With r2SCAN meta-GGA, we obtain for the (0001) surface plane of NaZr₂TaC₂S₂ [R3̄m] an electron work function of 1.88 eV.
Calculations on the (221) surface plane of L12 PtAu₃ with r2SCAN meta-GGA yield an electron work function of 5.25 eV.
With r2SCAN meta-GGA, we obtain for the (201) surface of Ta6NiOs [Pm-3] (no spin) an electron work function of 4.21 eV.
Calculations on the (100) surface of NiZnAs [P-43m] (no spin) with r2SCAN meta-GGA yield an electron work function of 4.54 eV.